First-principles data

formula & case & theory & remark & result \\
\hline
interstitial H near the a-ZrO$_{2}$/a-SiO$_{2}$ interface & on the a-SiO$_{2}$ side, 0.8 Å from interface 1, bonds: 1 O at charge +1, 1 Zr at charge -1 & TASK & one site in one model; includes a wider rearrangement of the stack; the H stays a proton, with its electrons on the stack's own atoms; not converged with the cell's size; its depth differs with its charge; the same calculation in HSE06 missed its lab check & defect effective U parameter centered on charge state 0 -2.60 eV \\
Ti-doped monoclinic ZrO$_{2}$ (P21/c) with 12.5% of cation sites substituted & coherent with the (111) plane of the polar phase at +2% biaxial strain, in its own most stable orientation, one SQS supercell (Zr$_{28}$Ti$_{4}$O$_{64}$) & r²SCAN+rVV10 & not checked against measurements & minimum pseudocubic lattice parameter 4.936 angstrom; length of the middle pseudocubic axis 5.115 angstrom; long-axis lattice parameter of the pseudocubic cell 5.300 angstrom \\